DFT results

We ran PBE+D3 on a neutral Mg interstitial in rock-salt MgS [Fm-3m] (54-atom cell) (remark: doubtful) and found that its net spin magnetisation per cell is 0.000 μB.